DFT results

Within r2SCAN meta-GGA, SrCuIn5 (Amm2) (no spin) is found to have a formation energy per atom of -0.31 eV atom⁻¹.

the ruthenium arsenide Ru3As2 (#6) was studied in r2SCAN+rVV10, where its formation energy per atom equals -0.20 eV atom⁻¹.

Within r2SCAN meta-GGA, the thorium hafnium titanium oxide Th14Hf7TiO44 (#1) is found to have a formation energy per atom of -4.00 eV atom⁻¹.

LiNiOF (Pmmn) was studied in r2SCAN+U, where its formation energy per atom equals -2.10 eV atom⁻¹.